DFT results

## D019 MoCo3
DFT-LDA results
magnetization M: 0.12 μB per atom